Calculated properties

We ran PET-OMat-S (machine-learned potential) on YHfFe4 in F-43m and found that its V/N is 14.8 Å³/atom.
We ran GGA-PBEsol on In2Sc5N7 in C2/m, #12 and found that its V/N is 11.6 Å³/atom.